Relaxed structures from a DFT study of these cases:
- C on O's site with added H near the interface of amorphous Al2O3 on amorphous InGaZnO4
- C on O's site near the interface of amorphous Al2O3 on amorphous InGaZnO4

They can include metastable forms and reference structures, such as a clean host or a free molecule. Learned potentials proposed many of the starting structures, and made any amorphous part.

A periodic cell (Al52CGa20HIn20O157Zn20, charge +2, net moment 1 μB), relaxed in HSE06:
271
Lattice="11 0 0 0 11 0 0 0 25.6374" pbc="T T T"
Ga 8.295 3.683 0.233
O 0.264 9.878 0.241
O 7.534 9.446 0.274
In 2.515 3.872 0.468
Zn 6.854 0.206 0.726
Zn 3.503 0.534 0.654
O 5.685 7.156 0.681
Ga 5.745 5.259 0.995
O 8.973 5.282 0.963
In 10.943 6.099 1.044
In 9.392 9.068 1.024
In 3.559 7.486 1.092
O 1.394 7.676 1.126
O 5.842 3.151 1.192
O 3.871 5.262 1.415
O 8.972 2.628 1.602
Zn 10.89 2.848 1.594
O 3.376 9.8 1.598
O 0.321 0.924 1.692
O 3.045 2.183 1.663
Zn 1.484 9.62 1.815
O 0.881 4.431 2.115
O 9.691 7.502 2.427
O 5.916 0.311 2.514
Ga 5.854 2.152 2.676
O 8.785 10.403 2.667
O 6.363 5.415 2.819
Zn 8.481 5.787 2.796
Ga 10.364 0.225 3.083
O 4.252 7.619 3.09
Zn 4.321 4.734 3.288
Ga 2.807 1.992 3.451
Zn 8.826 2.835 3.499
O 0.488 9.713 3.52
In 4.34 9.848 3.451
O 1.051 6.674 3.795
O 4.561 2.792 3.916
O 9.658 4.575 3.91
Ga 10.764 7.964 3.862
Ga 0.876 4.8 3.967
O 7.083 2.216 4.084
In 6.1 7.138 4.072
O 2.978 0.339 4.159
O 9.965 1.446 4.35
O 1.528 2.944 4.351
In 7.478 10.902 4.404
Zn 2.873 7.089 4.47
O 2.98 5.137 4.591
O 6.046 9.245 4.559
O 8.019 6.761 4.843
Zn 1.695 10.139 5.091
O 3.143 8.867 5.19
Ga 5.636 2.307 5.527
Zn 0.062 2.321 5.648
O 10.539 8.046 5.646
In 9.01 5.009 5.816
O 0.423 4.755 5.908
O 5.081 6.764 5.855
O 8.8 10.173 5.88
O 6.353 0.707 6.047
In 2.547 3.894 6.2
In 8.578 8.163 6.406
O 6.196 3.925 6.468
In 4.751 8.705 6.53
O 4.065 2.369 6.592
Zn 0.28 6.551 6.642
O 1.037 10.512 6.884
C 7.403 4.154 6.986
O 1.425 2.352 7.073
O 9.793 2.131 7.228
Zn 2.756 0.832 7.326
Zn 5.208 5.635 7.34
In 9.943 0.005 7.424
O 9.376 6.359 7.432
O 6.82 8.759 7.49
O 1.672 7.356 7.621
O 4.189 10.45 7.651
O 3.587 4.676 7.904
H 7.313 4.807 7.872
Ga 1.079 9.016 8.038
In 6.32 10.914 8.002
Ga 4.312 2.868 8.438
In 8.13 2.46 8.511
O 4.339 7.919 8.561
O 10.286 9.036 8.568
O 8.289 0.241 8.737
O 6.018 1.981 8.685
In 0.297 2.865 8.766
Zn 2.871 6.477 8.785
O 3.069 1.681 9.184
O 5.958 5.83 9.156
Zn 9.444 5.72 9.293
In 6.426 7.902 9.377
Ga 3.892 9.537 9.406
O 2.073 9.677 9.438
O 10.905 0.902 9.474
O 9.484 3.816 9.504
O 1.556 4.023 9.909
O 5.668 9.929 9.902
Zn 1.711 0.417 10.085
O 8.249 7.236 10.191
Ga 9.932 8.142 10.179
O 4.588 3.469 10.293
O 10.91 6.606 10.371
Ga 4.828 5.267 10.52
In 9.313 0.318 10.719
O 7.937 1.934 10.698
Zn 5.961 1.972 10.68
O 3.308 6.423 10.658
Ga 2.782 2.995 10.924
O 9.754 9.45 11.45
O 2.059 1.459 11.612
In 1.193 5.383 11.6
In 9.163 3.211 11.72
O 3.524 9.326 11.688
Zn 7.536 6.524 12.048
Ga 4.29 7.504 12.014
O 5.465 5.932 12.093
Zn 5.294 10.273 12.119
O 5.323 1.177 12.245
O 5.971 8.398 12.194
O 10.963 3.761 12.297
O 2.89 4.239 12.297
O 8.064 4.74 12.459
O 10.071 1.102 12.581
Ga 0.905 1.296 12.989
Ga 2.372 9.156 13.234
Ga 9.847 8.941 13.256
O 8.355 7.805 13.372
O 0.603 8.303 13.388
Zn 4.275 4.771 13.478
O 3.233 7.4 13.475
Ga 5.988 1.959 13.745
O 0.715 5.644 13.662
O 7.839 2.244 13.814
O 1.562 10.773 13.8
Ga 6.731 8.508 13.937
O 5.856 3.779 13.955
Al 0.074 4.067 14.118
Al 7.7 4.126 14.087
O 6.385 10.283 14.133
O 0.891 2.494 14.321
Al 0.701 7.044 14.652
O 9.563 10.006 14.71
In 9.275 1.09 14.84
O 9.421 3.959 14.847
O 3.159 9.291 15.04
O 7.401 5.619 15.076
O 4.113 5.725 15.294
Al 3.649 7.561 15.32
O 5.713 7.647 15.302
O 5.331 1.465 15.423
O 10.24 7.295 15.599
Al 1.964 10.476 15.557
Al 6.207 10.958 15.745
O 3.065 3.429 15.781
O 1.999 6.831 15.772
Al 5.783 5.766 15.881
O 0.68 4.297 16.027
Al 8.68 6.514 15.982
Al 1.387 2.542 16.063
Al 2.448 5.084 16.072
Al 9.865 9.009 16.225
O 7.836 0.366 16.287
O 2.227 1.016 16.277
O 0.56 9.665 16.331
O 10.49 1.93 16.439
Al 4.585 2.797 16.41
O 8.184 8.239 16.357
Al 9.778 3.624 16.667
O 5.718 4.146 16.764
O 5.559 9.765 16.844
Al 6.529 8.226 16.987
O 8.923 5.213 17.196
O 8.054 2.886 17.253
O 3.942 7.697 17.296
O 6.598 6.401 17.432
Al 7.253 4.414 17.617
O 2.776 10.218 17.715
Al 7.886 1.235 17.815
O 2.511 5.232 17.841
O 4.274 1.981 17.927
Al 4.206 9.329 17.869
O 1.524 2.6 18.029
Al 1.052 9.622 18.034
Al 2.638 1.08 18.122
Al 2.715 6.9 18.326
O 10.143 9.124 18.388
O 10.325 3.552 18.478
Al 10.885 1.822 18.643
Al 1.154 4.327 18.637
O 1.365 7.994 18.573
O 6.473 0.59 18.666
O 0.857 0.216 18.806
O 9.323 0.862 18.76
O 6.75 8.515 18.753
O 0.126 5.777 18.888
Al 9.455 5.085 19.199
Al 7.207 6.801 19.188
O 7.459 4.784 19.341
O 8.949 6.872 19.342
Al 10.694 7.466 19.253
Al 5.096 1.553 19.468
O 4.558 9.371 19.65
Al 9.481 10.315 19.593
Al 6.381 10.002 19.801
O 3.331 0.923 19.884
O 3.46 6.753 19.932
O 1.894 4.244 20.327
O 0.458 1.919 20.428
O 5.953 6.417 20.399
O 5.956 2.839 20.46
O 8.007 10.195 20.489
Al 0.978 0.197 20.688
Al 4.841 7.791 20.742
Al 6.147 4.647 20.797
O 5.562 0.386 20.89
O 9.76 4.719 20.92
O 2.091 9.772 20.851
Al 3.762 10.513 20.936
Al 2.95 5.488 21.049
O 0.102 7.503 20.983
O 10.463 10.326 21.02
Al 1.308 3.002 21.455
O 6.192 8.825 21.472
O 4.366 4.595 21.675
Al 6.57 1.69 21.8
Al 0.041 5.793 21.779
Al 1.671 8.171 21.751
O 3.61 8.204 22.02
O 1.803 6.279 22.128
Al 7.607 9.634 22.115
O 8.241 2.331 22.212
O 7.191 4.842 22.304
Al 8.877 4.169 22.363
O 0.977 0.464 22.506
O 2.677 2.453 22.512
O 0.413 3.959 22.598
Al 10.612 10.213 22.822
O 3.865 10.929 22.76
Al 4.127 3.367 22.93
O 7.021 0.116 23.021
O 9.062 9.061 22.963
O 5.578 2.367 23.142
O 9.787 5.925 23.075
Al 2.447 0.835 23.285
O 0.784 8.857 23.262
Al 4.146 7.904 23.643
Al 6.592 5.747 23.699
O 5.048 6.449 23.688
Al 9.28 7.447 23.735
Al 5.359 10.827 23.724
Al 8.636 1.635 23.812
O 9.974 0.49 24.155
O 9.3 3.496 24.165
O 7.591 7.146 24.211
Al 0.082 3.896 24.284
O 5.359 9.123 24.255
O 4.048 3.457 24.71
O 2.837 8.023 24.79
O 2.114 0.514 24.947
Al 5.695 2.593 25.031
Al 1.045 8.383 24.992
O 6.672 4.569 25.082
O 7.479 1.924 25.15
O 1.023 5.096 25.157
O 10.28 7.652 25.192
Al 6.536 8.189 25.193
O 5.187 0.766 25.254
O 0.555 2.551 25.326
Al 0.399 0.713 25.464

A periodic cell (Al52CGa20HIn20O157Zn20, charge +2, net moment 1 μB), relaxed in HSE06:
271
Lattice="11 0 0 0 11 0 0 0 25.6374" pbc="T T T"
Ga 8.282 3.71 0.232
O 0.264 9.876 0.245
O 7.535 9.442 0.279
In 2.518 3.891 0.478
Zn 6.829 0.204 0.672
Zn 3.503 0.531 0.673
O 5.66 7.157 0.679
Ga 5.732 5.261 1.006
O 8.942 5.318 0.962
In 10.923 6.1 1.029
In 9.395 9.083 1.044
In 3.545 7.495 1.116
O 1.382 7.669 1.14
O 5.822 3.173 1.173
O 3.861 5.264 1.455
O 8.974 2.655 1.585
Zn 10.889 2.838 1.567
O 3.361 9.794 1.616
O 0.336 0.919 1.701
O 3.002 2.194 1.661
Zn 1.472 9.619 1.827
O 0.833 4.438 2.117
O 5.828 0.306 2.402
O 9.723 7.514 2.442
Ga 5.839 2.128 2.624
O 8.831 10.436 2.663
O 6.365 5.443 2.824
Zn 8.455 5.838 2.791
Ga 10.403 0.241 3.124
O 4.212 7.63 3.124
Zn 4.349 4.762 3.336
Ga 2.773 2.038 3.454
Zn 8.826 2.835 3.487
In 4.354 9.857 3.465
O 0.509 9.703 3.558
O 4.555 2.77 3.877
O 9.651 4.598 3.906
O 1.053 6.622 3.864
Ga 10.778 7.951 3.9
O 7.107 2.095 3.981
Ga 0.636 4.788 3.972
O 2.965 0.37 4.146
In 6.076 7.171 4.089
In 7.465 10.904 4.333
O 10.074 1.528 4.352
O 1.585 3.1 4.396
O 6.137 9.257 4.389
Zn 2.85 7.098 4.505
O 3.314 5.259 4.83
O 8.042 6.803 4.793
Zn 1.741 10.158 5.099
O 3.178 8.865 5.273
Ga 5.476 2.216 5.486
Zn 0.096 2.416 5.709
O 10.5 8.051 5.68
In 8.973 5.132 5.834
O 8.8 10.233 5.844
O 6.265 0.657 5.978
O 0.329 4.83 5.972
O 5.343 6.874 6.012
H 7.871 2.611 6.067
O 6.271 3.831 6.238
In 2.591 3.993 6.261
C 7.57 3.599 6.425
In 8.494 8.236 6.378
O 3.984 2.294 6.588
Zn 0.222 6.616 6.763
In 4.614 8.605 6.794
O 1.05 10.605 6.876
O 1.421 2.501 7.153
O 9.805 2.181 7.269
Zn 5.395 5.519 7.293
In 9.933 0.054 7.396
Zn 2.722 0.877 7.368
O 9.198 6.447 7.464
O 1.711 7.445 7.645
O 6.831 8.845 7.589
O 4.151 10.446 7.743
O 3.824 4.598 7.925
Ga 1.106 9.13 8.037
In 6.29 10.943 7.96
Ga 4.335 2.86 8.44
In 8.114 2.465 8.556
O 10.325 9.069 8.571
O 8.29 0.257 8.699
O 6.029 2.007 8.652
In 0.212 3.004 8.797
O 4.471 8.001 8.876
Zn 8.421 5.624 9.078
O 6.31 5.793 9.09
O 3.1 1.708 9.231
Zn 2.226 6.735 9.312
O 10.88 1.004 9.492
O 9.319 3.935 9.513
In 6.502 8.101 9.547
O 2.069 9.742 9.476
Ga 3.915 9.639 9.603
O 1.542 4.095 9.933
O 5.716 10.175 9.996
Zn 1.675 0.504 10.073
Ga 10.084 8.047 10.137
O 8.345 7.253 10.245
O 4.638 3.488 10.333
Ga 4.97 5.295 10.344
O 0.451 6.855 10.392
In 9.321 0.256 10.683
Zn 5.928 1.876 10.658
O 7.919 1.863 10.711
O 3.454 6.37 10.656
Ga 2.816 3.051 10.921
O 9.809 9.393 11.407
O 2.057 1.52 11.612
In 1.122 5.322 11.709
O 3.575 9.324 11.665
In 9.114 3.132 11.763
O 5.563 5.911 11.994
Ga 4.356 7.468 11.967
Zn 7.585 6.5 12.095
O 6.035 8.396 12.108
Zn 5.335 10.304 12.178
O 5.266 1.216 12.278
O 10.92 3.697 12.337
O 2.836 4.236 12.362
O 8.123 4.732 12.497
O 10.063 1.048 12.569
Ga 0.9 1.29 12.97
Ga 9.879 8.963 13.229
Ga 2.387 9.123 13.217
Zn 4.313 4.803 13.398
O 3.298 7.394 13.433
O 8.386 7.815 13.37
O 0.617 8.29 13.428
Ga 5.971 2.005 13.74
O 0.571 5.635 13.707
O 7.833 2.238 13.78
O 1.585 10.759 13.758
Ga 6.758 8.491 13.919
O 5.871 3.822 13.977
Al 7.715 4.125 14.11
O 6.358 10.257 14.102
Al 0.034 4.023 14.171
O 0.823 2.429 14.355
Al 0.657 7.035 14.695
O 9.567 10.007 14.7
In 9.289 1.097 14.836
O 9.394 3.874 14.898
O 3.152 9.268 15.022
O 7.429 5.628 15.078
O 4.124 5.709 15.273
Al 3.663 7.541 15.295
O 5.718 7.635 15.268
O 5.334 1.469 15.409
Al 1.959 10.466 15.523
O 2.013 6.803 15.732
O 10.228 7.292 15.676
Al 6.198 10.952 15.717
O 3.06 3.405 15.778
Al 5.794 5.741 15.855
O 0.683 4.273 16.025
Al 8.655 6.527 16.049
Al 1.386 2.52 16.079
Al 2.46 5.063 16.059
Al 9.855 9.021 16.233
O 7.825 0.366 16.262
O 2.228 0.994 16.271
O 8.162 8.266 16.349
O 0.561 9.665 16.317
Al 4.581 2.786 16.41
O 10.484 1.901 16.495
Al 9.751 3.585 16.708
O 5.716 4.137 16.764
O 5.545 9.761 16.816
Al 6.508 8.224 16.973
O 8.911 5.186 17.215
O 8.036 2.863 17.282
O 3.95 7.686 17.283
O 6.614 6.399 17.407
Al 7.239 4.393 17.635
O 2.779 10.206 17.72
Al 7.874 1.203 17.813
O 2.508 5.224 17.828
O 4.274 1.968 17.923
Al 4.208 9.319 17.866
O 1.527 2.588 18.026
Al 1.057 9.617 18.019
Al 2.637 1.064 18.122
Al 2.718 6.891 18.316
O 10.138 9.12 18.372
O 10.322 3.539 18.494
O 1.361 7.982 18.545
Al 10.876 1.801 18.627
Al 1.15 4.316 18.631
O 6.46 0.563 18.659
O 6.726 8.508 18.74
O 0.854 0.204 18.8
O 9.309 0.84 18.761
O 0.12 5.768 18.874
Al 9.45 5.083 19.196
Al 7.195 6.799 19.183
Al 10.695 7.459 19.233
O 7.443 4.788 19.347
O 8.942 6.874 19.317
Al 5.092 1.542 19.468
Al 9.474 10.297 19.594
O 4.548 9.363 19.65
Al 6.369 9.991 19.804
O 3.326 0.918 19.881
O 3.445 6.751 19.928
O 1.882 4.238 20.322
O 0.451 1.908 20.419
O 5.939 6.415 20.391
O 5.954 2.833 20.452
O 7.999 10.171 20.486
Al 0.968 0.19 20.686
Al 4.827 7.786 20.747
Al 6.133 4.645 20.799
O 2.081 9.765 20.844
O 5.556 0.382 20.886
O 9.745 4.731 20.918
Al 3.75 10.508 20.931
Al 2.934 5.485 21.043
O 0.098 7.501 20.966
O 10.455 10.317 21.019
Al 1.294 2.995 21.449
O 6.179 8.819 21.473
O 4.353 4.594 21.662
Al 1.66 8.169 21.75
Al 6.564 1.69 21.803
Al 0.027 5.799 21.776
O 3.595 8.199 22.024
O 1.788 6.274 22.126
Al 7.593 9.63 22.118
O 8.236 2.334 22.218
O 7.182 4.847 22.301
Al 8.869 4.176 22.364
O 0.969 0.459 22.505
O 2.663 2.454 22.512
O 0.392 3.954 22.589
O 3.849 10.926 22.747
Al 10.602 10.212 22.824
Al 4.111 3.375 22.926
O 6.998 0.112 23.014
O 9.052 9.063 22.965
O 5.568 2.386 23.13
O 9.776 5.934 23.073
Al 2.438 0.835 23.287
O 0.773 8.851 23.262
Al 4.132 7.9 23.65
Al 6.58 5.753 23.696
O 5.033 6.444 23.674
Al 9.267 7.453 23.742
Al 5.338 10.821 23.713
Al 8.642 1.652 23.822
O 9.968 0.489 24.158
O 9.295 3.505 24.169
O 7.576 7.153 24.211
Al 0.083 3.885 24.279
O 5.347 9.122 24.26
O 4.036 3.477 24.703
O 2.826 8.017 24.8
O 2.117 0.505 24.949
Al 5.684 2.607 25.015
Al 1.039 8.383 24.997
O 7.465 1.929 25.143
O 6.664 4.581 25.077
O 5.159 0.782 25.223
O 1.018 5.087 25.154
O 10.271 7.658 25.196
Al 6.526 8.192 25.203
O 0.549 2.537 25.312
Al 0.404 0.704 25.468

A periodic cell (Al52CGa20HIn20O157Zn20, charge +1), relaxed in HSE06:
271
Lattice="11 0 0 0 11 0 0 0 25.6374" pbc="T T T"
Ga 8.296 3.696 0.244
O 0.271 9.879 0.225
O 7.541 9.45 0.261
In 2.519 3.883 0.485
Zn 6.856 0.205 0.733
Zn 3.513 0.545 0.665
O 5.688 7.152 0.667
Ga 5.747 5.256 1.001
O 8.966 5.302 0.964
In 10.947 6.103 1.048
In 9.401 9.082 1.022
In 3.561 7.486 1.092
O 1.399 7.682 1.118
O 5.85 3.148 1.196
O 3.878 5.265 1.421
O 8.982 2.644 1.601
Zn 10.9 2.842 1.596
O 3.381 9.799 1.581
O 0.317 0.919 1.678
O 3.045 2.187 1.666
Zn 1.491 9.635 1.807
O 0.883 4.43 2.101
O 9.715 7.515 2.406
O 5.887 0.31 2.483
Ga 5.861 2.145 2.686
O 8.784 10.414 2.654
O 6.365 5.415 2.816
Zn 8.496 5.819 2.808
Ga 10.365 0.228 3.081
O 4.261 7.635 3.077
Zn 4.362 4.728 3.312
In 4.338 9.858 3.444
Ga 2.818 2.001 3.463
Zn 8.837 2.859 3.505
O 0.495 9.72 3.503
O 1.062 6.66 3.768
Ga 10.79 7.964 3.845
O 4.575 2.778 3.924
O 9.691 4.603 3.907
Ga 0.824 4.789 3.967
O 2.958 0.331 4.14
O 7.111 2.179 4.065
In 6.103 7.154 4.06
O 9.979 1.464 4.329
O 1.524 2.953 4.333
In 7.488 10.931 4.425
Zn 2.882 7.077 4.462
O 6.051 9.268 4.545
O 3.03 5.144 4.599
O 8.042 6.797 4.777
Zn 1.688 10.13 5.102
O 3.142 8.86 5.173
Ga 5.639 2.331 5.58
O 10.571 8.075 5.622
Zn 0.06 2.315 5.662
In 8.921 5.002 5.811
O 5.112 6.775 5.845
O 0.462 4.761 5.904
O 8.82 10.192 5.881
O 6.352 0.715 6.058
In 2.548 3.903 6.191
O 6.171 3.93 6.407
In 8.596 8.183 6.372
In 4.761 8.706 6.507
O 4.032 2.342 6.595
Zn 0.276 6.55 6.607
O 1.049 10.499 6.9
C 7.439 4.058 7.034
O 1.442 2.357 7.058
O 9.863 2.078 7.249
Zn 2.74 0.827 7.32
Zn 5.251 5.531 7.258
O 9.383 6.418 7.39
O 6.827 8.778 7.464
In 9.94 10.995 7.476
O 1.653 7.341 7.628
O 4.183 10.443 7.634
H 7.362 4.891 7.745
O 3.589 4.666 7.902
In 6.321 10.919 8.018
Ga 1.081 9.002 8.052
In 8.092 2.52 8.415
Ga 4.28 2.834 8.447
O 4.329 7.909 8.518
O 10.287 9.047 8.579
O 5.913 1.896 8.732
Zn 2.901 6.452 8.74
O 8.277 0.277 8.768
In 0.324 2.84 8.759
O 5.936 5.821 9.129
O 2.997 1.686 9.194
Zn 9.481 5.772 9.222
In 6.414 7.871 9.315
Ga 3.888 9.524 9.349
O 10.914 0.904 9.539
O 9.545 3.876 9.457
O 2.077 9.657 9.456
O 1.549 4.027 9.924
O 5.648 9.877 9.904
Zn 1.717 0.395 10.123
O 8.23 7.249 10.178
Ga 9.902 8.171 10.193
O 4.559 3.469 10.306
O 10.887 6.636 10.395
Ga 4.811 5.27 10.49
O 3.29 6.431 10.643
Zn 5.968 1.989 10.684
O 7.95 2.027 10.682
In 9.295 0.392 10.767
Ga 2.764 2.994 10.941
O 9.709 9.48 11.457
O 2.074 1.449 11.649
In 9.166 3.409 11.551
In 1.198 5.397 11.589
O 3.511 9.322 11.73
Zn 7.493 6.573 12.035
Ga 4.269 7.502 12.014
O 5.441 5.93 12.073
Zn 5.288 10.259 12.08
O 5.353 1.158 12.245
O 5.959 8.386 12.227
O 10.955 3.743 12.29
O 2.864 4.241 12.319
O 8.049 4.795 12.477
O 10.076 1.038 12.662
Ga 0.901 1.282 13.01
Ga 9.837 8.957 13.252
Ga 2.37 9.153 13.254
O 8.351 7.808 13.389
O 0.593 8.309 13.394
Zn 4.276 4.773 13.46
O 3.22 7.382 13.487
O 0.691 5.64 13.654
Ga 5.984 1.948 13.754
O 1.571 10.769 13.833
O 7.818 2.244 13.866
O 5.844 3.774 13.948
Ga 6.726 8.514 13.954
Al 0.061 4.057 14.1
Al 7.7 4.109 14.082
O 6.398 10.285 14.155
O 0.899 2.502 14.326
Al 0.697 7.038 14.644
O 9.557 9.989 14.73
In 9.277 1.079 14.819
O 9.423 3.972 14.853
O 7.395 5.596 15.094
O 3.158 9.275 15.064
O 4.108 5.714 15.303
Al 3.643 7.544 15.323
O 5.713 7.636 15.317
O 5.322 1.456 15.436
O 10.245 7.282 15.607
Al 1.967 10.465 15.578
O 3.059 3.419 15.798
O 1.99 6.819 15.774
Al 6.215 10.958 15.759
Al 5.778 5.752 15.886
O 0.677 4.293 16.049
Al 8.685 6.498 15.972
Al 1.381 2.537 16.068
Al 2.442 5.075 16.077
Al 9.864 8.993 16.223
O 7.844 0.36 16.3
O 2.22 1.011 16.293
O 0.558 9.652 16.348
O 10.491 1.927 16.446
Al 4.582 2.788 16.417
O 8.187 8.216 16.374
Al 9.783 3.623 16.665
O 5.713 4.134 16.775
O 5.563 9.758 16.855
Al 6.528 8.212 16.991
O 8.925 5.212 17.207
O 8.057 2.886 17.262
O 3.937 7.689 17.304
O 6.586 6.387 17.447
Al 7.252 4.413 17.617
O 2.772 10.212 17.726
Al 7.892 1.235 17.817
O 2.511 5.227 17.848
O 4.271 1.975 17.937
Al 4.203 9.322 17.867
O 1.524 2.595 18.041
Al 1.048 9.615 18.048
Al 2.634 1.077 18.131
Al 2.713 6.894 18.331
O 10.145 9.118 18.412
O 10.325 3.55 18.484
Al 10.884 1.821 18.642
Al 1.149 4.323 18.635
O 1.365 7.987 18.586
O 6.477 0.588 18.67
O 0.854 0.213 18.814
O 9.323 0.863 18.772
O 6.75 8.507 18.759
O 0.125 5.775 18.896
Al 9.454 5.08 19.199
Al 7.205 6.792 19.191
O 7.457 4.776 19.346
Al 10.69 7.463 19.261
O 8.946 6.865 19.355
Al 5.097 1.546 19.474
Al 9.482 10.316 19.602
O 4.558 9.366 19.651
Al 6.381 9.998 19.799
O 3.326 0.919 19.894
O 3.462 6.748 19.936
O 1.892 4.242 20.329
O 0.456 1.918 20.434
O 5.953 6.41 20.404
O 5.959 2.831 20.466
O 8.006 10.192 20.492
Al 0.98 0.198 20.693
Al 4.844 7.787 20.742
Al 6.149 4.64 20.799
O 5.56 0.379 20.89
O 9.761 4.713 20.922
O 2.087 9.768 20.851
Al 3.761 10.504 20.939
Al 2.951 5.483 21.049
O 0.099 7.501 20.991
O 10.462 10.331 21.03
Al 1.31 3.001 21.457
O 6.194 8.818 21.472
O 4.366 4.588 21.673
Al 6.572 1.683 21.808
Al 0.043 5.789 21.779
Al 1.67 8.17 21.753
O 3.611 8.209 22.018
O 1.805 6.278 22.128
Al 7.604 9.631 22.117
O 8.243 2.33 22.219
O 7.192 4.84 22.306
Al 8.878 4.172 22.367
O 0.983 0.463 22.511
O 2.68 2.454 22.515
O 0.418 3.962 22.599
Al 10.614 10.215 22.829
O 3.865 10.927 22.761
Al 4.129 3.368 22.937
O 7.011 0.111 23.016
O 9.062 9.062 22.965
O 5.58 2.37 23.144
O 9.785 5.924 23.072
Al 2.453 0.838 23.289
O 0.786 8.857 23.261
Al 4.149 7.9 23.64
Al 6.591 5.746 23.7
O 5.046 6.442 23.668
Al 9.281 7.447 23.735
Al 5.357 10.823 23.728
Al 8.65 1.654 23.823
O 9.977 0.495 24.153
O 9.305 3.502 24.167
O 7.59 7.147 24.204
Al 0.09 3.9 24.287
O 5.361 9.119 24.253
O 4.049 3.459 24.715
O 2.84 8.015 24.782
O 2.124 0.518 24.95
Al 5.7 2.594 25.037
Al 1.049 8.38 24.991
O 6.672 4.57 25.081
O 5.189 0.768 25.248
O 7.484 1.927 25.151
O 1.028 5.102 25.153
O 10.283 7.653 25.185
Al 6.542 8.191 25.192
O 0.559 2.551 25.318
Al 0.407 0.715 25.461
